DFT results

r2SCAN+SOC gives a neutral Ti vacancy (VTi) (site 2 of 3) in monoclinic Ti5TaN6 (C2/m) (periodic cell with 36 atoms) a DOS within ~0.4 eV of EF of 0.381 states/eV per atom. r2SCAN meta-GGA predicts that Ga substituting for Ge (GaGe) (9-fold site) in orthorhombic Zr5Ge3 (Fmmm) (site fraction 1/12) has a DOS within ~0.4 eV of EF of 0.872 states/eV per atom. r2SCAN meta-GGA gives monoclinic ordered Zr0.5Ti1.5B (Cm) a DOS within ~0.4 eV of EF of 0.769 states/eV per atom, a polycrystalline shear modulus in the Voigt-Reuss-Hill approximation of 95.52 GPa, a Young's modulus (Voigt–Reuss–Hill average) of 235.8 GPa, an enthalpy of mixing ΔH_mix from the C2/m end members Zr2B and Ti2B of 44.29 meV per atom, a νH of 0.234 and a vL (polycrystal) of 7.373 km/s. optB88-vdW predicts that Mn substituting for Mo (MnMo) (site 1 of 2) in rhombohedral Mo2GaC (R3m) (25% Mn doping) has a DOS within ~0.4 eV of EF of 0.515 states/eV per atom, a spin polarization ratio near the Fermi energy of -12.37 %, a total magnetic moment per cell of 1.791 μB and a maximum atom-resolved spin moment of 1.819 μB. r2SCAN meta-GGA gives W substituting for In (WIn) in rock salt InP (25% W doping) a DOS within ~0.4 eV of EF of 0.568 states/eV per atom. r2SCAN meta-GGA gives hexagonal Cr5BSi3 (P6_3/mcm) a DOS within ~0.4 eV of EF of 0.601 states/eV per atom, a spin polarization ratio near the Fermi energy of 9.57 % and a maximum atom-resolved spin moment of 1.267 μB. HSE06 hybrid DFT predicts that Ta3WTi2C6 (P-1) has a DOS within ~0.4 eV of EF of 0.278 states/eV per atom. r2SCAN meta-GGA predicts that Hf2ZrN (Cmmm) has a DOS within ~0.4 eV of EF of 0.491 states/eV per atom. HSE06 hybrid DFT gives Mn substituting for Ni (Mn_Ni) in tetragonal V7Ni (I4/mmm) (site fraction 1/4) a DOS within ~0.4 eV of EF of 0.776 states/eV per atom. DFT (PBEsol) gives triclinic TiVO3 (P1) (remark: not the ground state) a DOS within ~0.4 eV of EF of 0.513 states/eV per atom, a spin polarization ratio near the Fermi energy of 21.59 % and a maximum atom-resolved spin moment of 1.176 μB. r2SCAN meta-GGA predicts that Zr substituting for Ta (Zr_Ta) (site 2 of 4) in trigonal Ta4V5WC5 (P3m1) (25% Zr doping) has a DOS within ~0.4 eV of EF of 0.489 states/eV per atom. DFT (PBEsol) gives Fe substituting for Cr (site 1 of 2) in HfNb2Cr2N5 (R3m) (1 in 8) (remark: doubtful) a DOS within ~0.4 eV of EF of 0.367 states/eV per atom, a spin polarization ratio near the Fermi energy of -9.47 %, a total magnetic moment per cell of 11.88 μB and a maximum atom-resolved spin moment of 2.019 μB.